| formula | system | method | remark | result |
|---|---|---|---|---|
| a-HfO$_{2}$ (6.7 OH/nm²) | dimethylbis(methylcyclopentadienyl)hafnium adsorbed on a full inhibitor layer of (dimethylamino)trimethylsilane (bound by SiMe3(NMe2) + H* → SiC3H9* + C2H7N; 2.5 per nm²), 1.19 nm² supercell | transition-state theory on optB88-vdW//r2SCAN+rVV10 | not checked against measurements; one patch of a glass that a learned potential made; with estimated vibrations | Arrhenius desorption activation energy of the intact molecule at 250 °C 0.90 eV; log10 k$_{des}$ (k$_{des}$ in s⁻¹) for desorption of the intact molecule at 150 °C 7.6; log10 k$_{des}$ (k$_{des}$ in s⁻¹) for desorption of the intact molecule at 250 °C 9.7; log10 k$_{des}$ (k$_{des}$ in s⁻¹) for desorption of the intact molecule at 350 °C 11.0 |
| hydroxylated ($\bar{1}$11) surface of monoclinic ZrO$_{2}$, with 4.5 bridging OH groups per nm² | tricarbonyl(trimethylenemethane)ruthenium adsorbed on a full inhibitor layer of butanethiol (bound by BuSH + OH* → C4H9S* + H2O; 3.0 per nm²), 1.33 nm² supercell | transition-state theory on optB88-vdW//r2SCAN+rVV10 | not checked against measurements; with estimated vibrations | Arrhenius desorption activation energy of the intact molecule at 250 °C 0.84 eV; log10 k$_{des}$ (k$_{des}$ in s⁻¹) for desorption of the intact molecule at 150 °C 7.6; log10 k$_{des}$ (k$_{des}$ in s⁻¹) for desorption of the intact molecule at 250 °C 9.5; log10 k$_{des}$ (k$_{des}$ in s⁻¹) for desorption of the intact molecule at 350 °C 10.8 |
| amorphous SiO2 with 4.1 OH per nm² | Mo(CO)6 adsorbed on a full inhibitor layer of trimethoxy(propyl)silane (bound by Si(nPr)(OMe)3 + H* → SiC5H13O2* + CH4O; 2.8 per nm²), less one molecule per cell,, 1.45 nm² cell | transition-state theory on r2SCAN+rVV10 | not checked against measurements; one patch of a glass that a learned potential made; the slab has a lower form; with estimated vibrations | Arrhenius desorption activation energy of the intact molecule at 250 °C 0.62 eV; log10 of the frequency factor for molecular desorption in s⁻¹ at 250 °C 16.4; log10 k$_{des}$ (k$_{des}$ in s⁻¹) for desorption of the intact molecule at 150 °C 9.0; log10 k$_{des}$ (k$_{des}$ in s⁻¹) for desorption of the intact molecule at 250 °C 10.4; log10 k$_{des}$ (k$_{des}$ in s⁻¹) for desorption of the intact molecule at 350 °C 11.4 |
| bare Ru(0001) surface | (benzene)(1,3-cyclohexadiene)ruthenium adsorbed on a full inhibitor layer of acetylacetone (enol) (bound by Hacac → C5H7O2* + ½ H2; 2.5 per nm²), 1.57 nm² supercell | transition-state theory on rev-vdW-DF2//r2SCAN+rVV10 | not checked against measurements; with estimated vibrations | Arrhenius desorption activation energy of the intact molecule at 250 °C 0.65 eV; log10 k$_{des}$ (k$_{des}$ in s⁻¹) for desorption of the intact molecule at 150 °C 10.2; log10 k$_{des}$ (k$_{des}$ in s⁻¹) for desorption of the intact molecule at 250 °C 11.7; log10 k$_{des}$ (k$_{des}$ in s⁻¹) for desorption of the intact molecule at 350 °C 12.7 |
| a-WO$_{3}$ surface (4.1 OH nm⁻²) representing the native oxide of tungsten | MoO2Cl2 adsorbed on a full inhibitor layer of acetic acid (bound by AcOH + OH* → C2H3O2* + H2O; 3.4 per nm²), 1.46 nm² supercell | transition-state theory on rev-vdW-DF2//r2SCAN+rVV10 | not checked against measurements; one patch of a glass that a learned potential made; with estimated vibrations | Arrhenius desorption activation energy of the intact molecule at 400 °C 0.64 eV; log10 k$_{des}$ (k$_{des}$ in s⁻¹) for desorption of the intact molecule at 250 °C 11.7; log10 k$_{des}$ (k$_{des}$ in s⁻¹) for desorption of the intact molecule at 400 °C 13.1 |
| 4H-SiC(0001), with one H on each top Si atom | aniline adsorbed, 0.98 nm² cell | transition-state theory on optB88-vdW//r2SCAN+rVV10 | not checked against measurements; on the hexagonally stacked one of this polytype's two terraces | Arrhenius desorption activation energy of the intact molecule at 250 °C 0.46 eV; log10 k$_{des}$ (k$_{des}$ in s⁻¹) for desorption of the intact molecule at 150 °C 10.8; log10 k$_{des}$ (k$_{des}$ in s⁻¹) for desorption of the intact molecule at 250 °C 11.9; log10 k$_{des}$ (k$_{des}$ in s⁻¹) for desorption of the intact molecule at 350 °C 12.6; log10 k$_{des}$ (k$_{des}$ in s⁻¹) for desorption of the intact molecule at 450 °C 13.1 |
| bare Cu(111) surface | TaCl5 adsorbed on a full inhibitor layer of butanethiol (bound by BuSH → C4H9S* + ½ H2; 6.1 per nm²), less one molecule per cell,, 1.48 nm² supercell | transition-state theory on optB88-vdW//r2SCAN+rVV10 | not checked against measurements; with estimated vibrations | Arrhenius desorption activation energy of the intact molecule at 400 °C 0.76 eV; log10 k$_{des}$ (k$_{des}$ in s⁻¹) for desorption of the intact molecule at 250 °C 9.3; log10 k$_{des}$ (k$_{des}$ in s⁻¹) for desorption of the intact molecule at 400 °C 11.0; log10 k$_{des}$ (k$_{des}$ in s⁻¹) for desorption of the intact molecule at 550 °C 12.0 |
| bare W(110) surface | MoF6 adsorbed on a full inhibitor layer of bis(dimethylamino)dimethylsilane (bound by SiMe2(NMe2)2 → SiC4H12N* + C2H6N*; 1.3 per nm²), less one molecule per cell,, 1.48 nm² supercell | transition-state theory on r2SCAN+rVV10 | not checked against measurements; with estimated vibrations | Arrhenius desorption activation energy of the intact molecule at 400 °C 3.84 eV; log10 of the frequency factor for molecular desorption in s⁻¹ at 400 °C 16.6; log10 k$_{des}$ (k$_{des}$ in s⁻¹) for desorption of the intact molecule at 250 °C -20.4; log10 k$_{des}$ (k$_{des}$ in s⁻¹) for desorption of the intact molecule at 400 °C -12.2; log10 k$_{des}$ (k$_{des}$ in s⁻¹) for desorption of the intact molecule at 550 °C -7.0 |
| amorphous Si3N4 with 4.3 NH2 and 4.3 NH per nm² | WF6 adsorbed, 1.16 nm² cell | transition-state theory on rev-vdW-DF2//r2SCAN+rVV10 | not checked against measurements; one patch of a glass that a learned potential made; the adsorbed molecule has a nearly broken bond; the slab has a lower form | Arrhenius desorption activation energy of the intact molecule at 250 °C 0.91 eV; log10 k$_{des}$ (k$_{des}$ in s⁻¹) for desorption of the intact molecule at 150 °C 8.1; log10 k$_{des}$ (k$_{des}$ in s⁻¹) for desorption of the intact molecule at 250 °C 10.2; log10 k$_{des}$ (k$_{des}$ in s⁻¹) for desorption of the intact molecule at 350 °C 11.6; log10 k$_{des}$ (k$_{des}$ in s⁻¹) for desorption of the intact molecule at 450 °C 12.6 |
| AlN(0001) with 75% of the surface Al atoms bearing NH$_{2}$ and 25% bearing NH$_{3}$ | tricarbonyl(cycloheptatriene)molybdenum adsorbed, 1.00 nm² supercell | transition-state theory on rev-vdW-DF2//r2SCAN+rVV10 | not checked against measurements; the polar slab has an unscreened field | Arrhenius desorption activation energy of the intact molecule at 250 °C 0.49 eV; log10 k$_{des}$ (k$_{des}$ in s⁻¹) for desorption of the intact molecule at 150 °C 11.8; log10 k$_{des}$ (k$_{des}$ in s⁻¹) for desorption of the intact molecule at 250 °C 13.0 |
| native oxide of molybdenum, modeled as amorphous MoO$_{3}$ with 4.1 OH per nm² | trichloro(cyclopentadienyl)hafnium adsorbed, 1.46 nm² supercell | transition-state theory on HSE06-D3(BJ)//r2SCAN+rVV10 | not checked against measurements; one patch of a glass that a learned potential made | Arrhenius desorption activation energy of the intact molecule at 250 °C 0.77 eV; log10 k$_{des}$ (k$_{des}$ in s⁻¹) for desorption of the intact molecule at 150 °C 9.0; log10 k$_{des}$ (k$_{des}$ in s⁻¹) for desorption of the intact molecule at 250 °C 10.8; log10 k$_{des}$ (k$_{des}$ in s⁻¹) for desorption of the intact molecule at 350 °C 12.0; log10 k$_{des}$ (k$_{des}$ in s⁻¹) for desorption of the intact molecule at 450 °C 12.8 |
| bare Mo(110) surface | MoCl5 adsorbed on a full inhibitor layer of butyl(dimethylamino)dimethylsilane (bound by SiMe2(nBu)(NMe2) → SiC8H20N* + ½ H2; 2.0 per nm²), 1.54 nm² supercell | transition-state theory on optB88-vdW//r2SCAN+rVV10 | not checked against measurements; the adsorbed precursor is ionized, so this holds only at about one per cell; with estimated vibrations | Arrhenius desorption activation energy of the intact molecule at 400 °C 2.15 eV; log10 k$_{des}$ (k$_{des}$ in s⁻¹) for desorption of the intact molecule at 250 °C -3.9; log10 k$_{des}$ (k$_{des}$ in s⁻¹) for desorption of the intact molecule at 400 °C 0.7; log10 k$_{des}$ (k$_{des}$ in s⁻¹) for desorption of the intact molecule at 550 °C 3.6 |